kyanite (Al₂SiO₅), Li(Si) defect (site 2 of 2), 1 out of 8 by PBEsol (remark: doubtful: the cell isn't fully relaxed) → net magnetic moment of the simulation cell (spin only) 3 μB, highest spin magnetic moment among all atomic sites 0.565 μB
MnHgC₄N₄Se₄ in I4̄, B(C) defect, 1 out of 8 by PBEsol → net magnetic moment of the simulation cell (spin only) 9 μB, highest spin magnetic moment among all atomic sites 3.835 μB
Na₂CaGeBr₆ in R3, Te(Br) defect (site 1 of 2), 1 out of 18 by rev-vdW-DF2 → net magnetic moment of the simulation cell (spin only) 1 μB, highest spin magnetic moment among all atomic sites 0.422 μB
TiS3 in P21/m, Co substituting for Ti, 25% Co by r2SCAN → net magnetic moment of the simulation cell (spin only) 1 μB, highest spin magnetic moment among all atomic sites 0.887 μB
CaS2O6, Sc substituting for Ca in a sheet, 1 in 4 by r2SCAN → net magnetic moment of the simulation cell (spin only) 1 μB, highest spin magnetic moment among all atomic sites 0.671 μB
In₂Ga₄P₅As in P3m1, Pb(Ga) defect (site 2 of 4), 25% Pb-doped by PBEsol+D3(BJ) (remark: doubtful) → net magnetic moment of the simulation cell (spin only) 0.363 μB, highest spin magnetic moment among all atomic sites 0.054 μB
wolframite-type ScNbO₄ in P2/c, Er(Sc) defect, 1 out of 4 by MVS → net magnetic moment of the simulation cell (spin only) 3 μB, highest spin magnetic moment among all atomic sites 3.664 μB
Li2MgBr4 in Cmmm, Au substituting for Mg, 1 in 8 by PBEsol+SOC → net magnetic moment of the simulation cell (spin only) 0.987 μB, highest spin magnetic moment among all atomic sites 0.363 μB, magnitude of the largest atomic orbital magnetic moment 0.187 μB
ZrW₂O₈ in Pmn2₁, F(O) defect (site 4 of 6), 1 out of 32 by r2SCAN → net magnetic moment of the simulation cell (spin only) 1 μB, highest spin magnetic moment among all atomic sites 0.366 μB
Nb₃Co₃GeSi₂ in P6̄, Ga(Si) defect (next to 3 Co and 6 Nb), 25% Ga-doped by PBEsol → net magnetic moment of the simulation cell (spin only) 2.2 μB, highest spin magnetic moment among all atomic sites 0.372 μB
Ti₃Nb₂Ge₃ in P6₃/mcm, vanadium-for-titanium substitution, 1 out of 12 by HSE06 (remark: doubtful) → net magnetic moment of the simulation cell (spin only) 2.439 μB
CaSnO₃ in R3̄, Sc(Sn) defect, 12.5% Sc-doped by SCAN+rVV10 → net magnetic moment of the simulation cell (spin only) 1 μB, highest spin magnetic moment among all atomic sites 0.141 μB
cubic BAs, Ni(B) defect, 1 out of 27 by mBJ (remark: doubtful) → net magnetic moment of the simulation cell (spin only) 0.185 μB, highest spin magnetic moment among all atomic sites 0.091 μB
In₂Si₂O₇ in Fd3̄m, Ga(Si) defect, 1 out of 8 by PBEsol → net magnetic moment of the simulation cell (spin only) 0.999 μB, highest spin magnetic moment among all atomic sites 0.084 μB
Cd5B3O9F in Cm, neutral Cd vacancy (next to 6 O), 36-atom cell by MS0 → net magnetic moment of the simulation cell (spin only) 2 μB, highest spin magnetic moment among all atomic sites 0.220 μB
NaCoNi₂O₆ in C2/m, Cl(O) defect (site 1 of 2), 1 out of 30 by SOGGA → net magnetic moment of the simulation cell (spin only) 0.997 μB, highest spin magnetic moment among all atomic sites 0.622 μB